First-principles data

| Formula | Space group | Theory | Electron effective mass [mₑ] |
|---|---|---|---|
| LiInS2 | Pna21 | DFT (r2SCAN) | 0.35 |
| monoclinic NaBa2PuO6 | P21/c | DFT (r2SCAN) | 27.48 |